DFT results

crystal  system  method  remark  O 1s binding energy shift in the initial-state approximation, relative to the O mean in the pristine film [eV]  initial-state oxygen 1s core-electron binding energy minus that of the same atom without the defect [eV]
amorphous 3:2:1 indium-gallium-zinc oxide  O atom (bonded to 2 Ga and 1 Zn; 3.10 Å from the defect) at interstitial H (charge -1; as a hydroxyl; nearest metals Zn at 2.4 Å, Zn at 2.6 Å, Ga at 2.7 Å, In at 2.7 Å and In at 3.0 Å)  r2SCAN meta-GGA  not checked against measurements; a learned potential made the glass; metals trap two of the electrons, and in HSE06 such forms are almost never as stable as charge +1; includes a lasting rearrangement of the glass; without the cell's charged background, about 0.2 eV higher per unit of positive charge; with the core hole its sign may differ  -0.29  -0.38
low-density amorphous InGaZnO₄ (4.75 g/cm³)  O atom (bonded to 3 In; 3.33 Å from the defect) at an O vacancy holding one H (charge -1; as H on metal; the missing O was bonded to 2 In, 1 Ga and 1 Zn; nearest metals In at 1.7 Å, Ga at 2.0 Å, In at 2.4 Å, Zn at 2.7 Å and Zn at 3.4 Å)  r2SCAN meta-GGA  not checked against measurements; a learned potential made the glass; it may ionize in a larger cell; metals trap two of the electrons, and in HSE06 such forms are almost never as stable as charge +1; without the cell's charged background, about 0.2 eV higher per unit of positive charge; with the core hole its sign may differ  -0.41  0.00